According to DFT (LDA), auricupride (AuCu₃) has an electronic density of states near the Fermi level (within about 0.2 eV) of 0.265 states/eV per atom and a mean carrier speed at the Fermi energy of 8.708 10⁵ m/s.

At the DFT (r2SCAN) level, rhombohedral AlBNAs (R3m) (-1.5% biaxial strain parallel to (0001)) shows an E_strained − E_unstrained of 7.641 meV atom⁻¹ and an average in-plane stress (tensile positive) of -6.729 GPa.

According to LAK, SrCaMn2Bi4 (P4mm) (remark: not the ground state) has a magnetic moment of 1.12 μ_B/atom.

According to WC, monoclinic YInGa₂N₄ (yttrium indium gallium nitride) (P2/m) (using the YInAl₂N₄ cell parameters) has a theoretical Eg^dir of 0.804 eV.

According to rev-vdW-DF2, WMoN2 (P3m1) (+3.6% shear strain between [11-20] and [1-100]) has an electronic density of states near the Fermi level (within about 0.2 eV) of 0.357 states/eV per atom.

According to DFT-PBE, tetragonal Sr₂HfZrO₆ (strontium hafnium zirconium oxide) (P4/mmm) (remark: doubtful: it includes the strain energy of another functional's geometry) has a ΔEf of -3.47 eV/atom.

At the MACE-MPA-0 (machine-learned potential) level, ZrSiC2 (P3m1) (-1% biaxial strain in the (0001) plane) shows a V/N of 13.3 Å3/atom.

At the DFT-PBE level, cubic RbCdF₃ (rubidium cadmium fluoride) (Pm3̄m) shows a unit cell dimension a of 4.503 Å, a calculated density of 4.636 g/cc, a ⟨dNN⟩ of 2.438 Å, a shortest Cd–neighbor distance in the first coordination shell of 2.251 Å and a longest Cd–X distance (X = first-shell neighbor) of 2.251 Å. Measurements on it find a = 4.399 Å (cubic perovskite) and a density of 4.971 g/cm³ (perovskite (cubic), 298 K, X-ray).

According to DFT (LDA), rhombohedral NaFeO₂ (sodium iron oxide) (R3̄m) (magnetic ordering: ferromagnetic) has a unit cell dimension a of 2.855 Å, a cell parameter along the c axis of 15.22 Å, a calculated density of 5.140 g/cc and a ⟨dNN⟩ of 2.004 Å. In experiments on NaFeO2 (F5_1 type, R-3m), a = 3.03, c = 15.96 Å. In experiments on NaFeO2 (phase not stated), the density is 4.05 g/cm³.

According to revTPSS, V6PN2 (P-31m) (+6.75% shear strain between [11-20] and [1-100]) has an electronic density of states near the Fermi level (within about 0.2 eV) of 0.707 states/eV per atom.

At the revPBE level, tetragonal SrNbO₂Se (P4/mmm) shows an electronic density of states near the Fermi level (within about 0.2 eV) of 0.301 states/eV per atom.

At the DFT-PBEsol level, rhombohedral InGa₃AlP₅ (indium gallium aluminum phosphide) (R3m) (+2.25% (0001) biaxial strain, out-of-plane dimension fixed) (remark: doubtful) shows an average high-frequency dielectric constant of 10.63 and an orientationally averaged refractive index in the long-wavelength limit of 3.261.